Simulation summary

When orthorhombic Cr4RuIr4 (Imm2, orthorhombic) is calculated with DFT (LDA) (remark: doubtful: the average over energy may be far from the value at the Fermi level itself, and can even change the other way), the electronic density of states near the Fermi level (within about 0.2 eV) is 1.199 states/eV per atom. We ran AM05 on cubic Au2CuSn (Fm-3m, cubic) and found that its electronic density of states near the Fermi level (within about 0.2 eV) is 0.256 states/eV per atom and its average electron speed at the Fermi level is 9.540 10⁵ m/s. When tetragonal Ti4NiRh (P4/mmm, tetragonal) (-3% biaxial strain in the (001) plane) is calculated with DFT-PBEsol (remark: doubtful: the average over energy may be far from the value at the Fermi level itself, and can even change the other way), the electronic density of states near the Fermi level (within about 0.2 eV) is 0.696 states/eV per atom. We ran DFT (LDA) on tetragonal ZrNi2Si2 (I4/mmm, tetragonal) (-1% biaxial strain in the (100) plane) and found that its electronic density of states near the Fermi level (within about 0.2 eV) is 0.553 states/eV per atom. We ran LAK on cubic KFeO3 (Pm-3m, cubic) and found that its electronic density of states near the Fermi level (within about 0.2 eV) is 0.362 states/eV per atom, its DOS spin polarization near EF is -53.36 % and its maximum local spin moment is 3.199 μ_B. When FeB-type TiSi (Pnma) (+4.5% shear strain between [001] and [010]) is calculated with TM, the electronic density of states near the Fermi level (within about 0.2 eV) is 0.301 states/eV per atom. When ScTiCu4 (P4/mmm) is calculated with DFT (r2SCAN), the electronic density of states near the Fermi level (within about 0.2 eV) is 0.296 states/eV per atom, the DOS spin polarization near EF is 0.91 % and the maximum local spin moment is 0.393 μ_B. We ran DFT (r2SCAN) on tetragonal TiAuTl2 (P4/mmm, tetragonal) and found that its electronic density of states near the Fermi level (within about 0.2 eV) is 0.556 states/eV per atom and its average electron speed at the Fermi level is 4.286 10⁵ m/s. We ran HSE06+D3(BJ) on tetragonal Ti2SiAsTe2 (P-4m2, tetragonal) and found that its electronic density of states near the Fermi level (within about 0.2 eV) is 0.271 states/eV per atom, its GH is 55.81 GPa, its E_Hill is 134.1 GPa, its second-order elastic constant C11 is 208.1 GPa, its second-order elastic constant C12 is 64.00 GPa and its second-order elastic constant C13 is 44.45 GPa. When tetragonal Zr2MnZn (P4/mmm, tetragonal) (at 5 GPa) is calculated with DFT (r2SCAN), the electronic density of states near the Fermi level (within about 0.2 eV) is 0.724 states/eV per atom and the average electron speed at the Fermi level is 3.480 10⁵ m/s. When tetragonal KCu4S3 (P4/mmm, tetragonal) (+2% biaxial strain in the (001) plane) is calculated with DFT-PBEsol, the electronic density of states near the Fermi level (within about 0.2 eV) is 0.483 states/eV per atom, the strain energy is 2.962 meV/atom and the average in-plane normal stress (+ tensile, − compressive) is 1.389 GPa. We ran DFT (LDA) on cubic Tm3PbC (Pm-3m, cubic) and found that its electronic density of states near the Fermi level (within about 0.2 eV) is 3.918 states/eV per atom, its DOS spin polarization near EF is -96.89 % and its maximum local spin moment is 1.540 μ_B. We ran hybrid DFT (HSE06) on trigonal Ga2B2N3As (P3m1, trigonal) (at 4 GPa) and found that its electronic density of states near the Fermi level (within about 0.2 eV) is 0.183 states/eV per atom. We ran DFT-PBEsol on Ca2Pd2Zn (Immm) (+1.8% shear strain between [010] and [100]) and found that its electronic density of states near the Fermi level (within about 0.2 eV) is 0.409 states/eV per atom, its strain energy is 0.742 meV/atom and its τ_shear is 0.684 GPa. We ran hybrid DFT (HSE06) on orthorhombic IrCu2Al4 (Cmmm, orthorhombic) (at 3 GPa) and found that its electronic density of states near the Fermi level (within about 0.2 eV) is 0.192 states/eV per atom. When rhombohedral Ni2Se3 (R-3, rhombohedral) (-1.5% biaxial strain in the (0001) plane, other dimensions held) is calculated with DFT-PBEsol, the electronic density of states near the Fermi level (within about 0.2 eV) is 0.568 states/eV per atom, the strain energy is 6.236 meV/atom and the average in-plane normal stress (+ tensile, − compressive) is -3.881 GPa.